First-principles data

Compound  Space group  System  Method  Remark  Result
Ni-In-Sn compound Ni9In2Sn  P4/mmm  point defect Pd_Ni (site 1 of 4), 1 in 36  MACE-MPA-0 (machine-learned potential)  -  substitution energy E_sub -0.16 eV
barium strontium rhodium oxide (BaSr2RhO5)  Immm  (100) facet, 7.6 Å film  SevenNet-0 (machine-learned potential)  -  surface energy per unit area 0.70 J/m²
gold indium tin antimonide (AuIn3SnSb)  Pmm2  point defect Ga_Sn, 1 in 4  DFT-PBEsol  -  substitution energy E_sub -0.08 eV
niobium molybdenum vanadium sulfide (Nb2MoVS8)  Pmm2  neutral point defect Va_S (next to 1 Mo and 2 Nb), 24-atom cell  PBEsol+DMFT  -  largest local d moment surviving at long times in the paramagnet 0.746 μ_B; largest instantaneous d-electron local moment 1.895 μ_B
(010)-oriented IrPTe surface  Pmn21  9.8 Å film  DFT-r2SCAN  -  average nearest-neighbor distance 2.420 Å; slab thickness between the outermost nuclei 9.461 Å; minimum nearest-neighbour distance 2.303 Å
europium zinc silicide (EuZn2Si2)  Fmmm  -  DFT-PBEsol  -  magnetic moment per atom 1.38 μB/atom
strontium palladium silicide (SrPdSi)  P213  (001) facet, 9.7 Å film  vdW-DF  -  near-Fermi-level density of states (DOS, window half-width ≈ 0.2 eV) 0.587 states/eV per atom
Ca-Rh compound Ca2Rh  I4/mcm  (101) facet, 11.5 Å film  DFT-r2SCAN  -  near-Fermi-level density of states (DOS, window half-width ≈ 0.2 eV) 0.586 states/eV per atom
Ru-Co compound Ru5Co  R32  (10-10) facet, 5.3 Å film  DFT-r2SCAN  doubtful  average nearest-neighbor distance 2.527 Å; slab thickness between the outermost nuclei 3.889 Å; minimum nearest-neighbour distance 2.486 Å
Ti12Cu3Ni  I4/mmm  -  DFT-PBEsol  -  volume 15.1 A^3/atom
Mg-Mo-Rh compound MgMoRh2  P4/mmm  -  HISS  -  near-Fermi-level density of states (DOS, window half-width ≈ 0.4 eV) 0.505 states/eV per atom
hafnium niobium carbide (HfNb5C4)  C2/m  -  DFT-r2SCAN  -  a 13.79 Å; cell parameter along the b axis 3.157 Å; lattice constant c 6.335 Å; ρ_calc 8.586 g/cm3; average nearest-neighbor distance 2.197 Å; angle β between the conventional lattice vectors a and c 104.3 degrees
L10 NiFe  -  point defect Pd_Fe, 6.25% Pd  DFT-PBEsol  -  near-Fermi-level density of states (DOS, window half-width ≈ 0.4 eV) 0.839 states/eV per atom; near-E_F spin polarization -30.90 %; total spin moment per cell 49.19 μ_B; largest on-site spin moment 2.653 μ_B
Fe-Sn compound Fe3Sn7  Im-3m  neutral point defect Vac_Fe, 40-atom cell, Sn-rich  DFT-PBEsol  -  formation energy E_f 0.20 eV
silver gallium sulfide (Ag2GaS3)  Cc  (010) facet, 12.0 Å film  DFT-r2SCAN  -  near-Fermi-level density of states (DOS, window half-width ≈ 0.2 eV) 0.671 states/eV per atom
rubidium mercury oxide (Rb2HgO2)  I4/mmm  point defect Ga_Hg, 1 in 9  TASK  -  total spin moment per cell 0.993 μ_B; largest on-site spin moment 0.183 μ_B